Calculated properties

According to r2SCAN, a Ga atom (bonded to 4 O; 3.32 Å from the defect) at interstitial H (charge +1; as a hydroxyl; nearest metals Ga at 2.5 Å, In at 2.7 Å, In at 2.7 Å, In at 2.8 Å and Zn at 3.1 Å) in low-density amorphous structure of InGaZnO4 at 5.53 grams per cubic centimetre (remark: such values missed their lab check; a learned potential made the glass; the sign means little, as η is near 1) has a ⁷¹Ga quadrupolar coupling constant C_Q of 16.4 MHz and a quadrupolar asymmetry parameter η_Q of 0.95.